DFT results

transition-state theory on rev-vdW-DF2//r2SCAN+rVV10 gives the reaction MoF6 → MoF5* + F* on Cu native-oxide surrogate, Cu2O(100) with 5.6 bridging OH per square nanometer (supercell area 1.43 nm², p_gas = 10 Pa) (remark: this method missed its lab check on sticking probabilities; a spin crossing wasn't calculated; a structure isn't fully relaxed; an electron probably moves on adsorption; the adsorbed molecule is an ion; the product can fall back, so it assumes a further step that takes 1 s; with estimated vibrations) a log10 of the net turnover frequency in s⁻¹ at 150 °C, neglecting competing reactions of -6.8, a log10 of the net turnover frequency in s⁻¹ at 250 °C, neglecting competing reactions of -6.6, a log10 of the net turnover frequency in s⁻¹ at 350 °C, neglecting competing reactions of -7.5 and a log10 of the net turnover frequency in s⁻¹ at 450 °C, neglecting competing reactions of -8.2.